According to scalar-relativistic ωB97M-V, the isolated neutral Li–Re diatomic system (lowest electronic state found, relative to the separate atoms) (remark: not checked against measurements; lacks spin-orbit coupling, which matters here) has an interaction energy ΔE_int at 2.2 Å of -0.161 eV. According to PBEsol on r2SCAN geometries, the recoil ejection of NH4 from the surface of β-Si3N4(0001) with 6.0 NH2 and 6.0 NH per nm², then modified (added HCl: 2.7 per nm²) (kick along the outward normal to the group NH4 as a whole, which has no covalent bonds to the surface and whose N lies 1.01 Å below the highest atom, 1.50 nm² cell at 0 K) (remark: not checked against measurements; it's an ion on the surface but leaves neutral, so this includes moving an electron) has a frozen-fragment dissociation energy for loss of neutral NH4 of 5.50 eV. At the r²SCAN level, Cr at the coincidence interface of Cu(111) with O-terminated α-Al2O3(0001) (one solute atom per 0.72 nm², matched at 13:4 surface cells, rotated by 13.9°, Al2O3 strained by -4.2% and -4.2%) (remark: this method missed its lab check; an idealized interface, with no sites tried inside the Al2O3; a lower, rearranged form isn't counted; the host has moments that may be an artifact; the conductor would break within itself first; the fracture surfaces are metastable; the bare oxygen-rich face may have a lower form) shows a change in ideal work of separation per segregant atom, Rice-Wang thermodynamic model, segregant on the Cu fracture surface (negative if embrittling) of 3.16 eV and a work of separation with solute minus that without, per area (solute on the Cu side of the fracture) of 0.70 J m-2. At the r2SCAN + Boltzmann transport with a constant mean free path level, CaLiSi2 (Pnma) (r2SCAN structure, axes b < a < c) (remark: this method missed its lab check; so anisotropic that a polycrystal's value can lie far from the mean) shows an ordinary RH at 295 K (H ∥ a, low-field limit, negative if electron-like) of 4.49 ×10⁻¹⁰ m³/C, a 295 K ordinary Hall coeff. (low field, B along b, − for electrons, + for holes) of 7.84 ×10⁻¹⁰ m³/C, a low-field ordinary Hall coefficient RH at 295 K for B ∥ c of 4.60 ×10⁻¹⁰ m³/C and an ordinary Hall coefficient R0 in the weak-field limit at 295 K, averaged over directions (negative for electron-like carriers) of 5.64 ×10⁻¹⁰ m³/C. At the r2SCAN ΔSCF on r2SCAN+rVV10 geometries level, a C atom (in C5H9O2; bonded to 2 C and O) of reacted acetylacetone (enol) (turned into C5H9O2 (with H from the slab, on Si)) on Si(110) slab with every first-layer Si singly terminated by H (coverage 0.80 per nm²) (remark: not checked against measurements; other products may be lower) shows a C 1s binding energy shift vs. gas-phase acetylacetone (reference C bonded to O and 2 C, bond lengths to non-H atoms 1.31, 1.38 and 1.49 Å) of -1.89 eV, an initial-state part of the C 1s shift (relative to C bonded to O and 2 C in gaseous Hacac, 1.31, 1.38 and 1.49 Å from its heavy neighbours) of -0.52 eV and a final-state (screening) part of the C 1s shift (relative to C bonded to O and 2 C in gaseous Hacac, 1.31, 1.38 and 1.49 Å from its heavy neighbours) of -1.37 eV. According to r2SCAN+rVV10, Si-doped tetragonal Hf0.5Zr0.5O2 (P42/nmc) with 6.25% of the cation sites substituted (clamped to the polar phase's (001) plane at 0% biaxial strain, in its own lowest orientation, one quasi-random Hf15Zr15Si2O64 cell) (remark: this method missed its lab check; the monoclinic phase is strongly distorted; the tetragonal cell is distorted, and is tetragonal only on average) has a total energy minus that of the monoclinic film of -9.9 meV per formula unit. According to RPBE on PBEsol geometries, substitutional Cr on the Al site at the 1/2⟨110⟩ edge dislocation in Al (Fm-3m) (Burgers vector 1/2⟨110⟩, line along ⟨112⟩, glide plane (111), one defect per 9.8 Å of line) (remark: the same calculation in r2SCAN missed its lab check) has a binding energy to the dislocation (positive = attractive) of 0.03 eV. According to r2SCAN+rVV10//rev-vdW-DF2, the reaction SiH3OH* → SiH3* + OH* on Mo(321) (remark: not checked against measurements) has a reaction energy with each species adsorbed separately of -1.31 eV. According to LDA, NaTaO3 perovskite ((001) film at -3% biaxial strain, space group Pna21, pseudocubic axes a ≤ b, single domain at 0 K and fixed strain) (remark: the same calculation in r2SCAN+rVV10 missed its lab check; the cell is polar, so this may be a frozen ferroelectric's response; the soft mode is very sensitive to the pseudopotentials) has an avg. static dielectric constant κ of 101, a static dielectric constant εs normal to the film plane of 202, a zero-frequency relative permittivity along a of 49.9, a static dielectric constant along b of 49.9 and a static dielectric tensor component εcc of 202. At the ωB97M-V//ωB97X-D3(BJ) level, the gas-phase conversion of SiHCl3 to SiHCl2OCH3 via protonolysis by CH3OH with release of HCl shows a κ_Eck at 100 °C for the highest-lying TS of 1, a κ_Eck at 200 °C for the highest-lying TS of 1, a κ_Eck at 300 °C for the highest-lying TS of 1 and a κ_Eck at 400 °C for the highest-lying TS of 1. According to r2SCAN+rVV10, a free-standing (101) film of 8 cation layers cut from polar orthorhombic (Pca21) HfO2 (polar axis c, with 1 × (Cl⁻ added on the positive face and H⁺ added on the negative face) per 36 Å² cell) (remark: not checked against measurements) has an effective coordination number in cation layer 1, counted from the positively polarized surface of 5.2, an effective coordination number in cation layer 2, counted from the positively polarized surface of 6.7, an effective coordination number in cation layer 3, counted from the positively polarized surface of 6.8, an effective coordination number in cation layer 4, counted from the positively polarized surface of 6.8, an effective coordination number in cation layer 5, counted from the positively polarized surface of 6.8 and an effective coordination number in cation layer 6, counted from the positively polarized surface of 6.8. According to r2SCAN+rVV10//rev-vdW-DF2, the reaction Ti(CH3CH(CH2)CH3)F3* → Ti(CH3C(CH2)CH3)F3* + H* on Al-terminated γ-TiAl(110) (remark: the same calculation in rev-vdW-DF2 missed its lab check; the barrier may be too low, as DFT didn't follow the whole path; the slab's lower magnetic state isn't used) has an activation energy from the adsorbed reactant of 0.55 eV. At the PBEsol level, the polar Pca2₁ phase of Hf0.5Zr0.5O2 with 18.8 cat.% In and compensating vacancies on 4.69% of O sites (stress-free, one quasi-random Hf13Zr13In6O61 cell, uniform polarization reversal with the polar and spacer layers swapping roles) (remark: not checked against measurements; the polar phase is strongly distorted; a more distorted form of the stress-free polar phase is lower) shows a ferroelectric switching barrier of 35.3 meV per formula unit, an end-point energy difference of the switching path (final minus initial) at fixed dopant arrangement of 34.7 meV per formula unit and a Ps = ΔP/2 along the c axis of 38.1 μC/cm2. At the r²SCAN level, an O atom (bonded to 1 Ga and 3 Zn; 3.66 Å from the defect) at interstitial H (charge -1; as a hydroxyl; nearest metals Zn at 2.6 Å, Zn at 2.7 Å, In at 2.7 Å, In at 2.9 Å and Zn at 3.4 Å) in amorphous InGaZnO4 (remark: such values missed their lab check; a learned potential made the glass; it may ionize in a larger cell; metals trap two of the electrons, and in HSE06 such forms are almost never as stable as charge +1) shows a ¹⁷O QCC (C_Q) of 1.93 MHz and an electric-field-gradient (EFG) asymmetry η of 0.80. According to r2SCAN+rVV10, HfCp2Me2 adsorbed on bare Co(0001) (coverage 1.19 per nm², intact) (remark: this method missed its lab check) has a binding energy to the surface (negative if bound) of -1.33 eV. At the detailed balance with unit sticking on r2SCAN+rVV10//rev-vdW-DF2 level, BBr3 on the (110) surface of tungsten (remark: the same calculation in rev-vdW-DF2 missed its lab check on binding energies; some starts fell apart, so it may be short-lived) shows a log10 of the thermal desorption rate constant k_des in s⁻¹ at 200 °C of 7.1, a log10 of the thermal desorption rate constant k_des in s⁻¹ at 300 °C of 8.6 and a log10 of the thermal desorption rate constant k_des in s⁻¹ at 400 °C of 9.7. At the ωB97X-D3(BJ) level, gas-phase ligand exchange between ZrF4 and Al(CH3)3 to form Zr(CH3)F3 and Al(CH3)2F shows a Zr-C distance (new bond, first product) of 2.20 Å, a Mayer bond order between the newly bonded Zr and C atoms in the first product of 1.02, a Hirshfeld charge of Zr in the first product of 0.96 e, a new Al–F bond length in the second product of 1.67 Å, a Mayer bond order of the new Al-F bond in the second product of 1.06 and a Hirshfeld partial charge q(Al) in the second product of 0.65 e. At the r2SCAN+rVV10 level, In-doped Cu(111) with 0.25 ML In substituted in the surface layer (remark: the added element's arrangement is assumed) shows a vacuum work function of 4.47 eV. According to r2SCAN+rVV10, a vacancy of O at the 180° domain wall on (010) in polar orthorhombic (Pca21) Hf0.5Zr0.5O2 (with the tetragonal pattern kept and the polar layers in register, cations ordered in planes that alternate along c, charge 0, defect at (0.25, 0.75, 0.25) of the non-polar parent's cell, 3-fold O site, one defect per 53 Å² of wall, wall moving with oxygen staying in its cation tetrahedron) (remark: not checked against measurements) has an Ea for the wall step through the defect, easier direction of 0.027 eV, an Eb (wall step through the defect, harder direction) of 0.055 eV, an overall barrier to wall passage through the defect, lower-barrier direction of 0.215 eV, an overall barrier to wall passage through the defect, higher-barrier direction of 0.243 eV and a barrier to domain-wall motion in the defect-free reference, same wall area of 0.141 eV. At the CCSD(T)//PBE0-D3(BJ) level, the gas-phase reaction Ru(MeCp)2 → Ru(MeCp) + MeCp (remark: not checked against measurements) shows a bond dissociation energy at 298 K (as an enthalpy) of 604.5 kJ mol⁻¹. At the scalar-relativistic r2SCAN level, the isolated neutral Xe–Os diatomic system (lowest electronic state found, the interaction energy over the bare nuclei's repulsion) (remark: not checked against measurements; lacks spin-orbit coupling, which matters here) shows an interatomic screening function at 2 Å separation of 0.000163, an interatomic screening function at 2.2 Å separation of 8.04e-05, an interatomic screening function at 2.4 Å separation of 3.81e-05, an interatomic screening function at 2.6 Å separation of 1.5e-05, an interatomic screening function at 2.8 Å separation of 4.26e-06 and an interatomic screening function at 3 Å separation of -5.46e-07. At the r2SCAN+rVV10 level, a free-standing (111) film of 5 cation layers cut from polar orthorhombic (Pca21) Hf0.5Zr0.5O2 (polar axis c, Hf and Zr in alternate planes, with 2 × (F⁻ added on the positive face and O replaced by F on the negative face) per 45 Å² cell) (remark: not checked against measurements) shows a total energy of the corresponding bulk phase relative to the bulk m-phase (P21/c) of 38.7 meV per cation. At the r2SCAN-D4//ωB97X-D3(BJ) level, the gas-phase ion-pair formation e⁻ + Hf(SiH3)(OMe)3 → Hf(SiH3)(OMe)2⁺ + OCH3⁻ + e⁻ (remark: not checked against measurements) shows a thermochemical onset at 0 K of 9.90 eV. According to HSE06 ΔSCF on r2SCAN geometries, boron at the silicon position next to sodium in an interstitial position (B_Si–Na_i) in alpha-quartz SiO2 (charge 0, atom: Na with 6 O at 2.14 to 2.54 Å and 1 B at 2.64 Å, part of the defect) (remark: such values missed their lab check, which had only other elements) has a Na 1s binding energy minus that of interstitial sodium in charge state +1 of -1.41 eV.